Computed values

| compound | symmetry | case | functional | formation energy with Fermi level in mid gap [eV] |
|---|---|---|---|---|
| HgZnS2 | Pmn2_1, #31 | Li_Hg defect, Δμ at the growth limit of lowest defect ΔHf | r²SCAN with HSE06 band edges | 0.00 |
| CdZnSe2 | P3m1, #156 | F_Se defect, Wyckoff position 1b at (1/3, 2/3, 0.85), growth conditions that minimize the defect formation energy | r²SCAN+rVV10 with HSE06 band edges | 0.64 |